trigonal AlTc2Zr3 in No. 164 by r²SCAN -> mean atomic volume 18 Å3/atom
tetragonal Al4MnPt2 in No. 123, elements: metals by r²SCAN -> minimum site-exchange energy of two unlike atoms 1.64 eV